- Li diffusion in bulk Rh: DFT-r2SCAN (remark: this method missed its lab check) migration energy of the Li–vacancy pair on Rh sites 1.68 eV, migration barrier of the Li interstitial or interstitialcy 1.66 eV